pristine (100) surface of TiN, reaction [C6H5S]* + Mo(CO)6 → [C6H5S]Mo(CO)5* + CO at a full inhibitor layer of benzenethiol (bound by PhSH → C6H5S* + ½ H2; 2.8 per nm²), less one molecule per cell,, 1.78 nm² cell, gas at 10 Pa by transition-state theory on rev-vdW-DF2//r2SCAN+rVV10 (remark: not checked against measurements; its electronic state is in doubt; with estimated vibrations) -> Arrhenius activation energy of the reaction from the adsorbed state at 250 °C 1.37 eV, log10 of the first-order rate constant for reaction of the adsorbed species, in s⁻¹, at 250 °C -0.2
W(110), with half a layer of O in threefold hollows (2×1), reaction Hf(NMe2)4 → C8H23HfN4* + H* (by C-H scission, on the surface's metal atoms; Hf(NMe2)4 = tetrakis(dimethylamido)hafnium) at a full inhibitor layer of butanethiol (bound by BuSH → C4H9S* + ½ H2; 5.3 per nm²), 1.70 nm² cell, gas at 10 Pa by transition-state theory on optB88-vdW//r2SCAN+rVV10 (remark: not checked against measurements; from a constrained structure, not a true saddle; with estimated vibrations) -> Arrhenius activation energy of the reaction from the adsorbed state at 250 °C 3.96 eV, log10 of the first-order rate constant for reaction of the adsorbed species, in s⁻¹, at 250 °C -30.0, log10 of the fraction of impinging molecules that react at 250 °C -42.2
hydroxylated ZrO2(-111) in the monoclinic phase, with 4.5 bridging OH/nm², reaction C2H5O* + H2 → EtOH + H* at a full inhibitor layer of ethanol (bound by EtOH + OH* → C2H5O* + H2O; 4.5 per nm²), 1.33 nm² cell, gas at 10 Pa by transition-state theory on ωB97M-V//r2SCAN+rVV10 (remark: r2SCAN+rVV10 missed its lab check on layers' densities and losses) -> Arrhenius activation energy of the reaction from the adsorbed state at 250 °C 1.52 eV, log10 of the first-order rate constant for reaction of the adsorbed species, in s⁻¹, at 250 °C -3.6, lg(k_rev/s⁻¹), T = 250 °C 8.2, k_B T² d ln k_des/dT for the gaseous product at 250 °C 1.09 eV, log10 of the first-order rate constant for desorption of the gaseous product in s⁻¹ at 250 °C 6.4, log10 of the fraction of impinging molecules that react at 250 °C -18.3
dehydrated a-SiO2 (1.4 free OH nm⁻², strained and exposed Si), reaction [C6H5N]H* + Ru(EtCp)2 → [C6H5N]Ru(EtCp)* + EtCpH (Ru(EtCp)2 = bis(ethylcyclopentadienyl)ruthenium) at a full inhibitor layer of aniline (bound by aniline → C6H6N* + H*; 1.4 per nm²), 1.45 nm² cell, gas at 10 Pa by transition-state theory on ωB97M-V//r2SCAN+rVV10 (remark: not checked against measurements; one patch of a glass that a learned potential made; the slab has a lower form; with estimated vibrations) -> Arrhenius activation energy of the reaction from the adsorbed state at 250 °C 3.27 eV, log10 of the first-order rate constant for reaction of the adsorbed species, in s⁻¹, at 250 °C -20.4, lg(k_rev/s⁻¹), T = 250 °C 2.8, k_B T² d ln k_des/dT for the gaseous product at 250 °C 0.82 eV, log10 of the first-order rate constant for desorption of the gaseous product in s⁻¹ at 250 °C 12.6, log10 of the fraction of impinging molecules that react at 250 °C -29.3
F-terminated amorphous Al2O3 (7.2 F nm⁻²), reaction Hf(OtBu)4 → Hf(OtBu)3* + OtBu* (Hf(OtBu)4 = tetrakis(tert-butoxo)hafnium), 2.22 nm² cell, gas at 10 Pa by transition-state theory on optB88-vdW//r2SCAN+rVV10 (remark: r2SCAN+rVV10 missed its lab check on sticking probabilities; a higher saddle may lie on the way; an unconfirmed saddle; includes a rearrangement of the surface; one patch of a glass that a learned potential made; the slab has a lower form; with estimated vibrations) -> Arrhenius activation energy of the reaction from the adsorbed state at 250 °C 0.24 eV, log10 of the first-order rate constant for reaction of the adsorbed species, in s⁻¹, at 250 °C 12.4
Cu(111) (clean surface), reaction [C4H9S]* + Ru(PhEt)(Et-chd) → [C4H9S]Ru(PhEt)* + Et-chd (Ru(PhEt)(Et-chd) = (1-ethyl-1,4-cyclohexadiene)(ethylbenzene)ruthenium) at a full inhibitor layer of butanethiol (bound by BuSH → C4H9S* + ½ H2; 6.1 per nm²), less one molecule per cell,, 1.48 nm² cell, gas at 10 Pa by transition-state theory on r2SCAN+rVV10 (remark: not checked against measurements; from a constrained structure, not a true saddle; its electronic state is in doubt; with estimated vibrations) -> Arrhenius activation energy of the reaction from the adsorbed state at 250 °C 3.84 eV, log10 A (s⁻¹), reaction from the adsorbed state, 250 °C 15.9, log10 of the first-order rate constant for reaction of the adsorbed species, in s⁻¹, at 250 °C -21.1, log10 of the fraction of impinging molecules that react at 250 °C -34.8
Si(100)(2×1) saturated with one NH2/H pair per dimer (all NH2 on one side of the row), reaction N-H* + Hf(NMe2)4 → N-Hf(NMe2)3* + HNMe2 (Hf(NMe2)4 = tetrakis(dimethylamido)hafnium) at a full inhibitor layer of butanethiol (bound by BuSH + NH2* → C4H9S* + NH3; 3.4 per nm²), less one molecule per cell,, 1.18 nm² cell, gas at 10 Pa by transition-state theory on r2SCAN+rVV10 (remark: not checked against measurements; an unconfirmed saddle; with estimated vibrations) -> Arrhenius activation energy of the reaction from the adsorbed state at 250 °C 0.77 eV, log10 A (s⁻¹), reaction from the adsorbed state, 250 °C 8.6, log10 of the first-order rate constant for reaction of the adsorbed species, in s⁻¹, at 250 °C 1.2, lg(k_rev/s⁻¹), T = 250 °C 9.2, log10 of the fraction of impinging molecules that react at 250 °C -10.8
amorphous HfO2 with 6.7 OH per nm², reaction O-H* + Hf(NMe2)4 → O-Hf(NMe2)3* + HNMe2 (Hf(NMe2)4 = tetrakis(dimethylamido)hafnium) at a full inhibitor layer of butyl(dimethylamino)dimethylsilane (bound by SiMe2(nBu)(NMe2) + H* → SiC6H15* + C2H7N; 2.5 per nm²), less one molecule per cell,, 1.19 nm² cell, gas at 10 Pa by transition-state theory on r2SCAN+rVV10 (remark: not checked against measurements; one patch of a glass that a learned potential made; with estimated vibrations) -> Arrhenius activation energy of the reaction from the adsorbed state at 250 °C 0.03 eV, log10 A (s⁻¹), reaction from the adsorbed state, 250 °C 13.1, log10 of the first-order rate constant for reaction of the adsorbed species, in s⁻¹, at 250 °C 12.8, lg(k_rev/s⁻¹), T = 250 °C 7.5, log10 of the fraction of impinging molecules that react at 250 °C -4.9
amorphous TiO2 with 4.1 OH per nm², carrying the product of Mo(C6H6)2 → Mo(C6H6)* + C6H6, reaction Mo(C6H6)* + H2 → Mo(H2)* + C6H6 (with the co-reactant's H-H bond parted), 1.46 nm² cell, gas at 10 Pa by transition-state theory on optB88-vdW//r2SCAN+rVV10 (remark: not checked against measurements; a lower path may exist; a spin crossing wasn't calculated; one patch of a glass that a learned potential made; the precursor's own reaction is doubtful) -> Arrhenius activation energy of the reaction from the adsorbed state at 250 °C 1.02 eV, log10 of the first-order rate constant for reaction of the adsorbed species, in s⁻¹, at 250 °C 3.2, log10 of the fraction of impinging molecules that react at 250 °C -9.7
hydroxylated (0001) face of hexagonal wurtzite ZnO with OH in bridging positions at 5.6 groups per nm², reaction Ru(tmm)(CO)3 → RuC7H6O3* (in which the surface's O-H bond parts; Ru(tmm)(CO)3 = tricarbonyl(trimethylenemethane)ruthenium) at a full inhibitor layer of (dimethylamino)trimethylsilane (bound by SiMe3(NMe2) + H* → SiC3H9* + C2H7N; 2.8 per nm²), less one molecule per cell,, 1.44 nm² cell, gas at 10 Pa by transition-state theory on r2SCAN+rVV10 (remark: not checked against measurements; the polar slab has an unscreened field; with estimated vibrations) -> Arrhenius activation energy of the reaction from the adsorbed state at 250 °C 0.62 eV, log10 A (s⁻¹), reaction from the adsorbed state, 250 °C 11.9, log10 of the first-order rate constant for reaction of the adsorbed species, in s⁻¹, at 250 °C 6.0, log10 of the site-normalised forward rate (s⁻¹) at 250 °C, reverse step neglected -0.2
bare W2N(001) isostructural with tetragonal β-Mo2N, reaction Hf(NMe2)4 → C8H23HfN4* + H* (by C-H scission, on the surface's metal atoms; Hf(NMe2)4 = tetrakis(dimethylamido)hafnium), 1.46 nm² cell, gas at 10 Pa by transition-state theory on optB88-vdW//r2SCAN+rVV10 (remark: r2SCAN+rVV10 missed its lab check on sticking probabilities; its electronic state is in doubt; the slab has a lower form) -> Arrhenius activation energy of the reaction from the adsorbed state at 250 °C 0.37 eV, log10 of the first-order rate constant for reaction of the adsorbed species, in s⁻¹, at 250 °C 9.6, lg(k_rev/s⁻¹), T = 250 °C 1.3, log10 of the fraction of impinging molecules that react at 250 °C 0.0
amorphous Ta2O5 with 4.7 OH per nm², carrying the product of O-H* + Ru(EtCp)(dmpd) → O-Ru(EtCp)* + Hdmpd, reaction Ru(EtCp)* + H2 → RuH(EtCp)* + H* (with that H on an atom that held the fragment), 1.27 nm² cell, gas at 10 Pa by transition-state theory on optB88-vdW//r2SCAN+rVV10 (remark: not checked against measurements; a bond of the adsorbed molecule is much longer than in the gas; one patch of a glass that a learned potential made; the precursor's own reaction is doubtful; the slab has a lower form) -> Arrhenius activation energy of the reaction from the adsorbed state at 250 °C 1.19 eV, log10 of the first-order rate constant for reaction of the adsorbed species, in s⁻¹, at 250 °C 1.5, log10 of the site-normalised forward rate (s⁻¹) at 250 °C, reverse step neglected -6.0